We ran r2SCAN+rVV10 on non-polar orthorhombic (Pbcn) HfO2 with Sn on 25% of the cation sites (stress-free, one quasi-random Hf24Sn8O64 cell) (remark: not checked against measurements) and found that its energy relative to the polar Pca21 phase is -27.6 meV per formula unit. When monoclinic (P21/c) Hf0.5Zr0.5O2 with Fe on 18.8% of the cation sites and compensating vacancies on 4.69% of the O sites (stress-free, one quasi-random Hf13Zr13Fe6O61 cell) is calculated with DFT-r2SCAN (remark: not checked against measurements; an electronic state is unsure), the energy relative to the polar Pca21 phase is -70.4 meV per formula unit. We ran DFT-r2SCAN on In-Nb co-doped m-ZrO2 (P21/c), 12.5 cat% In and 12.5 cat% Nb (fully relaxed, single Zr24In4Nb4O64 SQS) (remark: not checked against measurements) and found that its energy relative to the polar Pca21 phase is -37.3 meV per formula unit. When non-polar orthorhombic (Pbcn) Hf0.5Zr0.5O2 with Sn on 6.25% of the cation sites and uncompensated vacancies on 3.12% of the O sites (fully relaxed, single Hf15Zr15Sn2O62 SQS) is calculated with DFT-PBEsol (remark: not checked against measurements), the energy relative to the polar Pca21 phase is 115.8 meV per formula unit. When antipolar orthorhombic Pbca ZrO2 with a cerium cation fraction of 6.25% (fully relaxed, single Zr30Ce2O64 SQS) is calculated with DFT-r2SCAN (remark: not checked against measurements), the energy relative to the polar Pca21 phase is -5.8 meV per formula unit. We ran HSE06 on r2SCAN+rVV10 geometries on Ga-doped antipolar orthorhombic Pbca ZrO2 with 6.25% Ga on the cation sites and 1.56% charge-compensating O vacancies on the O sites (fully relaxed, single Zr30Ga2O63 SQS) (remark: not checked against measurements) and found that its energy relative to the polar Pca21 phase is 11.8 meV per formula unit. When Pbcn-phase Hf0.5Zr0.5O2 with Ga and Ta substituting 12.5% and 12.5% of the cations, respectively (fully relaxed, single Hf12Zr12Ga4Ta4O64 SQS) is calculated with DFT-r2SCAN (remark: not checked against measurements), the energy relative to the polar Pca21 phase is -12.9 meV per formula unit. When silicon-doped monoclinic HfO2, S.G. P21/c, 3.12% cation-site doping, 3.12% of O sites vacant and uncompensated (fully relaxed, single Hf31SiO62 SQS) is calculated with r2SCAN+rVV10 (remark: not checked against measurements), the energy relative to the polar Pca21 phase is -58.3 meV per formula unit. When P42/nmc-phase HfO2 with 6.25% La and 6.25% Gd cation substitution, compensated by vacancies on 3.12% of the O sites (fully relaxed, single Hf28La2Gd2O62 SQS) is calculated with HSE06 on r2SCAN+rVV10 geometries (remark: the same calculation in r2SCAN+rVV10 missed its lab check; the tetragonal cell is distorted, and is tetragonal only on average), the energy relative to the polar Pca21 phase is -16.0 meV per formula unit. When monoclinic ZrO2, space group P21/c, doped with zinc (3.12% of cation sites) and containing 1.56% compensating oxygen vacancies (fully relaxed, single Zr31ZnO63 SQS) is calculated with DFT-r2SCAN (remark: not checked against measurements), the energy relative to the polar Pca21 phase is -50.1 meV per formula unit. We ran HSE06 on r2SCAN+rVV10 geometries on monoclinic (P21/c) ZrO2 with Pb on 3.12% of the cation sites and compensating vacancies on 1.56% of the O sites (stress-free, one quasi-random Zr31PbO63 cell) (remark: not checked against measurements) and found that its energy relative to the polar Pca21 phase is -45.2 meV per formula unit. We ran DFT-r2SCAN on tetragonal (P42/nmc) ZrO2:Al with Al at a cation-site fraction of 6.25% and compensating V_O at an O-site fraction of 1.56% (fully relaxed, single Zr30Al2O63 SQS) (remark: the same calculation in r2SCAN+rVV10 missed its lab check) and found that its energy relative to the polar Pca21 phase is 1.7 meV per formula unit. We ran DFT (LDA) on antipolar orthorhombic (Pbca) ZrO2 with Gd on 12.5% of the cation sites and Ta on 12.5% of the cation sites (stress-free, one quasi-random Zr24Gd4Ta4O64 cell) (remark: not checked against measurements) and found that its energy relative to the polar Pca21 phase is -11.1 meV per formula unit. We ran DFT (LDA) on tetragonal (P42/nmc) ZrO2:La with La at a cation-site fraction of 12.5% and compensating V_O at an O-site fraction of 3.12% (fully relaxed, single Zr28La4O62 SQS) (remark: the same calculation in r2SCAN+rVV10 missed its lab check; the polar phase is strongly distorted) and found that its energy relative to the polar Pca21 phase is -44.8 meV per formula unit. When Sm-doped antipolar orthorhombic Pbca ZrO2 with 18.8% Sm on the cation sites and 4.69% charge-compensating O vacancies on the O sites (fully relaxed, single Zr26Sm6O61 SQS) is calculated with DFT-PBEsol (remark: not checked against measurements; the polar phase is strongly distorted; a more distorted form of the stress-free antipolar phase is lower), the energy relative to the polar Pca21 phase is 0.1 meV per formula unit. We ran r2SCAN+rVV10 on m-phase Hf0.75Zr0.25O2 (P21/c), uncompensated V_O site fraction 3.12% (fully relaxed, single Hf24Zr8O62 SQS) (remark: not checked against measurements) and found that its energy relative to the polar Pca21 phase is -33.2 meV per formula unit. We ran r2SCAN+rVV10 on tetragonal (P42/nmc) ZrO2 with La on 12.5% of the cation sites and compensating vacancies on 3.12% of the O sites, with the dopants clustered on neighbouring sites (no external stress, supercell composition Zr28La4O62) (remark: this method missed its lab check; the polar phase is strongly distorted; the tetragonal cell is distorted, and is tetragonal only on average) and found that its energy relative to the polar Pca21 phase is -33.1 meV per formula unit. When molybdenum-doped monoclinic ZrO2, S.G. P21/c, cation-site fractions 6.25% Mo and 3.12% compensating vacancies (fully relaxed, single Zr29Mo2O64 SQS) is calculated with DFT-r2SCAN (remark: not checked against measurements), the energy relative to the polar Pca21 phase is -46.5 meV per formula unit. When tetragonal (P42/nmc) Hf0.5Zr0.5O2:Er with Er at a cation-site fraction of 12.5% and compensating V_O at an O-site fraction of 3.12% (fully relaxed, single Hf14Zr14Er4O62 SQS) is calculated with HSE06 on r2SCAN+rVV10 geometries (remark: the same calculation in r2SCAN+rVV10 missed its lab check), the energy relative to the polar Pca21 phase is -9.1 meV per formula unit. We ran r2SCAN+rVV10 on Pbcn-phase HfO2 with Sn substituting 3.12% of the cations (fully relaxed, single Hf31SnO64 SQS) (remark: not checked against measurements) and found that its energy relative to the polar Pca21 phase is 53.9 meV per formula unit. We ran r2SCAN+rVV10 on non-polar orthorhombic (Pbcn) HfO2 with Ce on 12.5% of the cation sites, with the dopants filling adjacent cation planes in turn, normal to the polar phase's b axis (no external stress, supercell composition Hf28Ce4O64) (remark: not checked against measurements) and found that its energy relative to the polar Pca21 phase is 55.7 meV per formula unit. When tetragonal (P42/nmc) ZrO2 with Ce on 6.25% of the cation sites, with the dopants filling adjacent cation planes in turn, normal to the polar phase's c axis (stress-free, Zr30Ce2O64 cell) is calculated with r2SCAN+rVV10 (remark: this method missed its lab check), the energy relative to the polar Pca21 phase is 13.8 meV per formula unit. When P42/nmc-phase ZrO2 with 6.25% Gd and 6.25% Sc cation substitution, compensated by vacancies on 3.12% of the O sites (fully relaxed, single Zr28Gd2Sc2O62 SQS) is calculated with r2SCAN+rVV10 (remark: this method missed its lab check; a more distorted form of the stress-free polar phase is lower), the energy relative to the polar Pca21 phase is -22.4 meV per formula unit. We ran HSE06 on r2SCAN+rVV10 geometries on P42/nmc-phase ZrO2 with 3.12% Al and 3.12% Y cation substitution, compensated by vacancies on 1.56% of the O sites (fully relaxed, single Zr30AlYO63 SQS) (remark: the same calculation in r2SCAN+rVV10 missed its lab check) and found that its energy relative to the polar Pca21 phase is 1.6 meV per formula unit. We ran DFT-PBEsol on tetragonal (P42/nmc) ZrO2 with Sc on 12.5% of the cation sites and Nb on 12.5% of the cation sites (stress-free, one quasi-random Zr24Sc4Nb4O64 cell) (remark: the same calculation in r2SCAN+rVV10 missed its lab check) and found that its energy relative to the polar Pca21 phase is 25.5 meV per formula unit. We ran HSE06 on r2SCAN+rVV10 geometries on antipolar orthorhombic Pbca ZrO2 with a tin cation fraction of 18.8% (fully relaxed, single Zr26Sn6O64 SQS) (remark: not checked against measurements) and found that its energy relative to the polar Pca21 phase is 8.9 meV per formula unit. We ran DFT-PBEsol on Pbcn-phase HfO2 with Ce substituting 3.12% of the cations (fully relaxed, single Hf31CeO64 SQS) (remark: not checked against measurements) and found that its energy relative to the polar Pca21 phase is 63.1 meV per formula unit. When non-polar orthorhombic HfO2 (space group Pbcn) doped with 12.5 cat.% In and charge-balanced by oxygen vacancies on 3.12% of oxygen sites (fully relaxed, single Hf28In4O62 SQS) is calculated with DFT-PBEsol (remark: not checked against measurements), the energy relative to the polar Pca21 phase is 69.7 meV per formula unit. We ran HSE06 on r2SCAN+rVV10 geometries on tetragonal (P42/nmc) ZrO2:Ni with Ni at a cation-site fraction of 9.38% and compensating V_O at an O-site fraction of 4.69% (fully relaxed, single Zr29Ni3O61 SQS) (remark: the same calculation in r2SCAN+rVV10 missed its lab check) and found that its energy relative to the polar Pca21 phase is -32.2 meV per formula unit. We ran DFT (LDA) on Fe-doped antipolar orthorhombic Pbca ZrO2 with 18.8% Fe on the cation sites and 4.69% charge-compensating O vacancies on the O sites (fully relaxed, single Zr26Fe6O61 SQS) (remark: not checked against measurements) and found that its energy relative to the polar Pca21 phase is -12.0 meV per formula unit. When P42/nmc-phase ZrO2 with 6.25% Gd and 3.12% Si cation substitution, compensated by vacancies on 1.56% of the O sites (fully relaxed, single Zr29Gd2SiO63 SQS) is calculated with DFT-r2SCAN (remark: the same calculation in r2SCAN+rVV10 missed its lab check), the energy relative to the polar Pca21 phase is -28.6 meV per formula unit. We ran DFT-PBEsol on tetragonal P42/nmc HfO2 co-doped with La on 6.25% of cation sites and F on 3.12% of anion sites (fully relaxed, single Hf30La2O62F2 SQS) (remark: the same calculation in r2SCAN+rVV10 missed its lab check; the tetragonal cell has distorted in this method) and found that its energy relative to the polar Pca21 phase is 49.0 meV per formula unit.